Calculated properties

melt-quenched amorphous InGaZnO4 (quench rate 3 K/ps), O atom (neighbours Zn at 1.95 Å (which has 4 O), Zn at 1.96 Å (4 O), In at 2.07 Å (4 O); 2.32 Å from the defect) at an O vacancy (charge +1; the missing O was bonded to 1 In, 1 Ga and 2 Zn; nearest metals Ga at 1.8 Å, Zn at 1.9 Å, In at 2.5 Å, Zn at 2.8 Å and Ga at 3.6 Å) by r2SCAN (remark: a learned potential made the glass; it may ionize in a larger cell; this form is never the stable one in HSE06) → net s spin on the atom (in its PAW sphere) 0.009 electrons, net p spin on the atom (in its PAW sphere) 0.066 electrons